{"formula": "Bi2LaO6Sb", "sg": "No. 36", "xc": "PBEsol, for one domain at 0 K", "magnitude of the longitudinal piezoelectric coefficient d_33 along c [pC/N]": 4.3}
{"formula": "BaLi2S4Si", "sg": "No. 121", "xc": "r2SCAN, for one domain at 0 K", "magnitude of the longitudinal piezoelectric coefficient d_33 along c [pC/N]": 0.0}
{"formula": "CsGeBrCl2", "sg": "P31", "xc": "r2SCAN+rVV10, for one domain at 0 K", "magnitude of the longitudinal piezoelectric coefficient d_33 along c [pC/N]": 18.1}
{"formula": "BBaGaO4", "sg": "No. 143", "xc": "PBEsol, for one domain at 0 K", "magnitude of the longitudinal piezoelectric coefficient d_33 along c [pC/N]": 72.4}
{"formula": "CaZnAsH", "sg": "P3m1", "xc": "r2SCAN, for one domain at 0 K", "magnitude of the longitudinal piezoelectric coefficient d_33 along c [pC/N]": 16.1}
{"formula": "Al2ILiSe3", "sg": "No. 8", "xc": "r2SCAN+rVV10, for one domain at 0 K", "magnitude of the longitudinal piezoelectric coefficient d_33 along c [pC/N]": 1.0}
{"formula": "Cs2AgBiBr6", "sg": "Fm-3m", "xc": "a symmetry test for piezoelectricity", "magnitude of the longitudinal piezoelectric coefficient d_33 along c [pC/N]": 0.0, "highest piezoelectric coupling k² for thickness-longitudinal vibration [%]": 0.0, "d_33,max [pC/N]": 0.0, "highest longitudinal piezoelectric stress constant [C/m2]": 0.00, "largest g_33 over all crystal orientations [mV m/N]": 0, "d_h [pC/N]": 0.0}
{"formula": "zirconium titanate (ZrTiO4)", "sg": "No. 7", "xc": "r2SCAN, for one domain at 0 K", "magnitude of the longitudinal piezoelectric coefficient d_33 along c [pC/N]": 0.7}